Computed values

formula  space group  method  remark  BaCaRuO₄–BaCaTiO₄ mixing energy (I4mm endmembers as reference) [meV atom⁻¹]
orthorhombic Ba₂Ca₂O₈RuTi  #38  PBEsol  doubtful: it includes the strain energy of another functional's geometry  -2.699